DFT results

r²SCAN+rVV10 gives orthorhombic LaAuTeS (space group Pbcm, #57) a mean Bader basin volume (La) of 21.6 Å³, a mean Bader basin volume (Au) of 23.8 Å³, a mean Bader basin volume (Te) of 29.3 Å³ and a mean Bader basin volume (S) of 25.8 Å³. DFT (r2SCAN) gives monoclinic Ba2Mg6Al (space group C2/m, #12) a mean Bader basin volume (Ba) of 32.1 Å³, a mean Bader basin volume (Mg) of 25.4 Å³ and a mean Bader basin volume (Al) of 51.0 Å³. DFT (r2SCAN) gives orthorhombic ScOsGe2 (space group Pbam, #55) a mean Bader basin volume (Sc) of 10.8 Å³, a mean Bader basin volume (Os) of 20.0 Å³ and a mean Bader basin volume (Ge) of 17.4 Å³. DFT (r2SCAN) predicts that Cr2Zn9Ga3 (space group P-3m1) has a mean Bader basin volume (Cr) of 12.2 Å³, a mean Bader basin volume (Zn) of 15.5 Å³ and a mean Bader basin volume (Ga) of 17.0 Å³. DFT (r2SCAN) gives rhombohedral CaLa3Pt3 (space group R-3, #148) a mean Bader basin volume (Ca) of 14.4 Å³, a mean Bader basin volume (La) of 25.6 Å³ and a mean Bader basin volume (Pt) of 36.3 Å³. DFT (r2SCAN) gives monoclinic Ba6Pt3Ag (space group P21/m, #11) a mean Bader basin volume (Ba) of 33.8 Å³, a mean Bader basin volume (Pt) of 44.4 Å³ and a mean Bader basin volume (Ag) of 47.7 Å³. r²SCAN+rVV10 gives trigonal Cs2SnO12H6 (space group P-3, #147) a mean Bader basin volume (Cs) of 32.5 Å³, a mean Bader basin volume (Sn) of 10.5 Å³, a mean Bader basin volume (O) of 13.5 Å³ and a mean Bader basin volume (H) of 1.4 Å³. r²SCAN+rVV10 gives monoclinic In3AsP2 (space group Cc, #9) a mean Bader basin volume (In) of 22.0 Å³, a mean Bader basin volume (As) of 32.2 Å³ and a mean Bader basin volume (P) of 29.8 Å³. r²SCAN+rVV10 predicts that triclinic C12H13CdCl2N5 (space group P-1, #2) has a mean Bader basin volume (Cd) of 17.7 Å³, a mean Bader basin volume (C) of 9.9 Å³, a mean Bader basin volume (N) of 12.0 Å³, a mean Bader basin volume (H) of 6.0 Å³ and a mean Bader basin volume (Cl) of 32.1 Å³. DFT (r2SCAN) gives tetragonal NiSn2Te2F2 (space group P-4m2, #115) a mean Bader basin volume (Ni) of 14.9 Å³, a mean Bader basin volume (Sn) of 20.6 Å³, a mean Bader basin volume (Te) of 32.7 Å³ and a mean Bader basin volume (F) of 13.4 Å³. DFT (r2SCAN) predicts that hexagonal V2CSe (space group P63/mmc, #194) has a mean Bader basin volume (V) of 8.8 Å³, a mean Bader basin volume (C) of 11.6 Å³ and a mean Bader basin volume (Se) of 20.0 Å³. DFT (r2SCAN) predicts that orthorhombic YAu2Zn4 (space group Cmmm, #65) has a mean Bader basin volume (Y) of 15.4 Å³, a mean Bader basin volume (Au) of 25.4 Å³ and a mean Bader basin volume (Zn) of 14.6 Å³. DFT (r2SCAN) gives tetragonal La2MnO2Se2 (space group P-4m2, #115) a mean Bader basin volume (La) of 19.8 Å³, a mean Bader basin volume (Mn) of 15.0 Å³, a mean Bader basin volume (O) of 13.2 Å³ and a mean Bader basin volume (Se) of 34.2 Å³. DFT (r2SCAN) predicts that monoclinic Na3MnCr2S6 (space group C2/m, #12) has a mean Bader basin volume (Na) of 8.9 Å³, a mean Bader basin volume (Mn) of 10.2 Å³, a mean Bader basin volume (Cr) of 9.8 Å³ and a mean Bader basin volume (S) of 26.7 Å³. r²SCAN+rVV10 predicts that Bi2CdSe4 (space group C2/m) has a mean Bader basin volume (Bi) of 24.5 Å³, a mean Bader basin volume (Cd) of 18.0 Å³ and a mean Bader basin volume (Se) of 31.3 Å³. DFT (r2SCAN) gives monoclinic Sr2PtSn3 (space group Cm, #8) a mean Bader basin volume (Sr) of 20.2 Å³, a mean Bader basin volume (Pt) of 31.3 Å³ and a mean Bader basin volume (Sn) of 31.0 Å³. DFT (r2SCAN) gives BaMg4Zn4 (space group P42/nmc) a mean Bader basin volume (Ba) of 30.2 Å³, a mean Bader basin volume (Mg) of 8.8 Å³ and a mean Bader basin volume (Zn) of 35.2 Å³. r²SCAN+rVV10 gives rhombohedral YB (space group R-3m, #166) a mean Bader basin volume (Y) of 20.4 Å³ and a mean Bader basin volume (B) of 13.8 Å³. DFT (r2SCAN) predicts that tetragonal La4NiPd (space group P4/mcc, #124) has a mean Bader basin volume (La) of 29.3 Å³, a mean Bader basin volume (Ni) of 23.8 Å³ and a mean Bader basin volume (Pd) of 28.1 Å³. DFT (r2SCAN) predicts that rhombohedral Cu3Cr4S8 (space group R3m, #160) has a mean Bader basin volume (Cu) of 13.4 Å³, a mean Bader basin volume (Cr) of 9.6 Å³ and a mean Bader basin volume (S) of 22.1 Å³. DFT (r2SCAN) predicts that La3FeAlS7 (space group P63) has a mean Bader basin volume (La) of 20.8 Å³, a mean Bader basin volume (Fe) of 10.8 Å³, a mean Bader basin volume (Al) of 4.9 Å³ and a mean Bader basin volume (S) of 28.0 Å³. r²SCAN+U gives monoclinic V3O4F2 (space group C2/m, #12) a mean Bader basin volume (V) of 7.7 Å³, a mean Bader basin volume (O) of 12.5 Å³ and a mean Bader basin volume (F) of 11.7 Å³. DFT (r2SCAN) gives alpha-LiNbWO6 a mean Bader basin volume (Li) of 3.2 Å³, a mean Bader basin volume (Nb) of 8.9 Å³, a mean Bader basin volume (W) of 9.1 Å³ and a mean Bader basin volume (O) of 13.4 Å³. DFT (r2SCAN) gives rhombohedral CoPt4 (space group R-3m, #166) a mean Bader basin volume (Co) of 10.4 Å³ and a mean Bader basin volume (Pt) of 15.6 Å³. DFT (r2SCAN) predicts that tetragonal CaNiP2 (space group I-4m2, #119) has a mean Bader basin volume (Ca) of 12.2 Å³, a mean Bader basin volume (Ni) of 13.3 Å³ and a mean Bader basin volume (P) of 21.2 Å³. DFT (r2SCAN) gives tetragonal ScRh3 (space group I4/mmm, #139) a mean Bader basin volume (Sc) of 9.2 Å³ and a mean Bader basin volume (Rh) of 16.7 Å³. DFT (r2SCAN) predicts that tetragonal Co4Pd3 (space group I4/mmm, #139) has a mean Bader basin volume (Co) of 11.0 Å³ and a mean Bader basin volume (Pd) of 15.0 Å³. DFT (r2SCAN) gives monoclinic BaBeUS4 (space group P21/m, #11) a mean Bader basin volume (Ba) of 26.5 Å³, a mean Bader basin volume (Be) of 1.9 Å³, a mean Bader basin volume (U) of 19.4 Å³ and a mean Bader basin volume (S) of 28.2 Å³. DFT (r2SCAN) predicts that CaMg2(SO4)3 (space group P63/m) has a mean Bader basin volume (Ca) of 12.9 Å³, a mean Bader basin volume (Mg) of 4.7 Å³, a mean Bader basin volume (S) of 3.4 Å³ and a mean Bader basin volume (O) of 15.7 Å³. DFT (r2SCAN) predicts that SrPtSi2 (space group Cmcm) has a mean Bader basin volume (Sr) of 17.6 Å³, a mean Bader basin volume (Pt) of 25.8 Å³ and a mean Bader basin volume (Si) of 18.3 Å³. DFT (r2SCAN) predicts that tetragonal Mg3Pd4Ga (space group I4/mmm, #139) has a mean Bader basin volume (Mg) of 5.4 Å³, a mean Bader basin volume (Pd) of 23.1 Å³ and a mean Bader basin volume (Ga) of 13.6 Å³. DFT (r2SCAN) gives Mn2FeAl3 (space group P4/mmm) a mean Bader basin volume (Mn) of 15.7 Å³, a mean Bader basin volume (Fe) of 16.5 Å³ and a mean Bader basin volume (Al) of 10.6 Å³.